Task: estimate the r2SCAN+rVV10 result for SnCuCsSe3 in C2/c.
Answer: volume 30.0 Å3/atom